formula, space group, system, theory, remark, result, experiment
BiCuOTe, P4/nmm, "(100)-oriented surface, 8.0 Å film", PBE+D3(BJ), -, ionization potential 3.7 eV, -
MoSTe, P6_3mc, "sheet, 2 layers", PBE+D3(BJ), -, work function 3.3 eV, -
Sn8AuPd, C222, "(010)-oriented surface, 11.7 Å film", DFT-PBEsol, doubtful: it includes the strain energy of another functional's geometry, surface energy 0.4 J/m², -
GaInSe2, -, "neutral vacant Ga site (Va(Ga)) in a sheet, 48-atom cell, from the pure elements", MACE-MPA-0 (machine-learned potential), -, formation energy 1.7 eV, -
ZnSn3O4, Pmm2, -, rVV10, -, mean electron effective mass 0.55 electron masses, -
SnGeO4, Cmmm, "(100) surface, 6.5 Å film", HSE06@PBE, -, calculated smallest direct gap 2.690 eV, -
BiSn2Ni6Sb, Pmm2, -, DFT-r2SCAN, -, density of states within about 0.4 eV of the Fermi level 0.478 states/eV per atom, -
TiMgN2, Pnma, "(001)-oriented surface, 3.6 Å film", DFT-PBE, -, electron affinity 2.7 eV, -
ZrBaO3, I4/mcm, -, DFT-PBEsol, -, mean electron effective mass 0.50 electron masses, -
CdSn5O6, Pm, "N substituting for O (site 3 of 6), 8.33% N", r2SCAN+rVV10, -, density of states within about 0.4 eV of the Fermi level 0.109 states/eV per atom, -
SnTiPb2O6, Fm-3m, -, DFT (LDA), -, bulk modulus 192 GPa, -
SnRbCsCl6, F-43m, -, DFT-PBEsol, -, formation energy -1.6 eV per atom, -
B1 AgCl, -, "(001)-oriented surface, 11.2 Å film", DFT-PBE, -, mean distance to the nearest neighbour 2.773 Å; distance between the film's outermost nuclei 8.558 Å; shortest distance between two atoms 2.746 Å, -
Ru2NiAl3, Cmmm, "(010) surface, 18.5 Å film", DFT-PBEsol, -, surface energy 2.5 J/m², -
PtGe2, Pnnm, "(110) surface, 12.7 Å film", DFT-PBEsol, -, work function 4.4 eV, -
CdZnBeTe3, Cc, -, PET-OMAD-S (machine-learned potential), -, formation energy -0.4 eV per atom, -
Cd4CsAs3, R-3m, "(11-20)-oriented surface, 9.0 Å film", DFT-r2SCAN, -, surface energy 0.4 J/m², -
ZrSeTe, R3m, "sheet, 1 layer", LDA+SOC, doubtful: the gap is so narrow that the bands may be crossed or inverted, calculated smallest direct gap 0.528 eV, -
SnHf3Se2S6, -, "neutral vacant S site (Va(S)) (next to 2 Hf and 1 Sn) in a sheet, 36-atom cell, from the pure elements", PET-OMat-S (machine-learned potential), -, formation energy 1.4 eV, -
BN, P-6m2, -, revPBE, doubtful: it includes the strain energy of another functional's geometry, formation energy -1.1 eV per atom, "BN (hexagonal, P63/mmc): formation enthalpy = -253.9 kJ/mol, or -1.316 eV/atom (298 K)"
NbBaSbO6, P312, -, DFT-PBE, -, formation energy -2.3 eV per atom, -
Zn2CdSSe2, P3m1, "(11-20)-oriented surface, 10.1 Å film", PBE+D3(BJ), -, electron affinity 4.0 eV, -
Sr3P4, Fdd2, -, DFT-PBEsol, -, formation energy -1.0 eV per atom, -
Zn2MgSi3N6, Cm, -, rev-vdW-DF2, doubtful, hole mass (harmonic mean over directions) 0.693 m_e, -